DFT results

Task: estimate the BLYP result for La$_3$YBi$_4$ [Cmmm].
Answer: theoretical band-gap energy 0.00 eV

Q: What does HSE give for the (001) surface of SrMg2Pt [Cmcm] (4.1 Å film)?
A: The theoretical band-gap energy is 0.00 eV.